Cu2AuAg6Sn3 [No. 12] / DFT (r2SCAN) / volume 17.9 Å³ per atom
Ag2BiGaS4 [I-4] / DFT (LDA) / volume 23.2 Å³ per atom
Ag3PtCu2Al2 [No. 69] / hybrid DFT (HSE06) / volume 15.0 Å³ per atom
SnGe5SiC [No. 6] / GFN1-xTB (tight binding) / volume 21.4 Å³ per atom
Zn4SSe2Te [No. 121], -1% uniaxial strain along [001] / BEEF-vdW / volume 24.4 Å³ per atom
Sr3SiCl2 [Immm] / hybrid DFT (HSE06) / volume 31.8 Å³ per atom
CsY2TlSe4 [No. 187] / rVV10+SOC / volume 31.0 Å³ per atom
Ta2V2W3 [R-3m] / DFT (r2SCAN) / volume 15.7 Å³ per atom
NbRuMo [No. 156] / SevenNet-l3i5 (machine-learned potential) / volume 16.0 Å³ per atom
MgGeP2O8 [C2/m] / MACE-MPA-0+D3(BJ) (machine-learned potential) / volume 10.6 Å³ per atom
HfSnPt2Se8 [P2/m], +1.2% uniaxial strain along [100] / HSE06+D3(BJ) / volume 22.2 Å³ per atom
KBrCl2 [R-3m] / vdW-DF2 / volume 30.1 Å³ per atom